DFT results

Within HSE06, the Zr_Hf-V_O associate in m-hafnium dioxide (4-fold Hf-coordinated O site, mean distance 2.20 Å, total magnetic moment 1 μB for q = +1 and 0 μB for q = 0, metastable configuration for q = +1) (remark: such barriers missed their lab check, and real ones can be far lower) is found to have a ΔE_b for electron capture, q = +1 (classical, from potential energy curves along the configuration coordinate) of 0.33 eV and a Marcus barrier for conduction-band electron capture by the +1 charge state of 0.31 eV.